First-principles data

1. CuBe (Pm-3m), in tension along [111], other stresses relaxed: r2SCAN meta-GGA (remark: not checked against measurements; approximate; only a few wavevectors were tested) true stress at the first instability (by a soft phonon) 22.5 GPa, engineering tensile strain at the first instability 11.2 %
2. cubic Ru (Fm$\bar{3}$m), under uniaxial strain perpendicular to (110), in-plane lattice parameters fixed: r2SCAN meta-GGA (remark: not checked against measurements; run without spin, though a magnetic state lies lower at the highest stress; approximate; only a few wavevectors were tested) true stress at the first instability (by a soft phonon) 22.5 GPa, engineering tensile strain at the first instability 4.4 %
3. TaAl3 (I4/mmm), D022 structure, in uniaxial strain normal to (100), lateral lattice held: r2SCAN meta-GGA (remark: not checked against measurements; approximate; only a few wavevectors were tested) true stress at the first instability (by a soft phonon) 28.0 GPa, engineering tensile strain at the first instability 15.5 %
4. cubic NbC (Fm$\bar{3}$m), under uniaxial tension along [110], all other stress components relaxed: r2SCAN meta-GGA (remark: not checked against measurements; approximate; only a few wavevectors were tested) true stress at the first instability (by a soft phonon) 32.9 GPa, engineering tensile strain at the first instability 8.5 %